| crystal | symmetry | system | method | remark | result |
|---|---|---|---|---|---|
| BeSnSiO5 | P21/m | - | HSE | - | theoretical least direct gap 4.93 eV; theoretical band gap with spin-orbit coupling 4.89 eV |
| GeSi | R-3m | - | PBEsol, with HSE06's band energies | - | acoustic phonons' share of the holes' resistance, to the nearest 5% 30 %; momentum relaxation time of holes 250 fs; hole mobility along c, where the crystal is tetragonal, trigonal or hexagonal 960 cm²/(V s); hole mobility from full matrix elements, along the best axis 1500 cm²/(V s); size of the Seebeck coefficient with 10¹⁸ holes per cm³, by that model 340 μV/K; holes' density-of-states mass on HSE06's bands 0.47 mₑ |
| Co3IrGe3Sb6Te3 | R-3 | temperature: 300, bands: hse06, carriers: electrons, doping: 19 | strained cells' levels (r²SCAN, without spin-orbit coupling) | - | electrons' deformation potential 2.4 eV |
| ScSb3Te6 | C2/m | - | HSE06+D3 | without spin-orbit coupling | theoretical band gap 0.48 eV |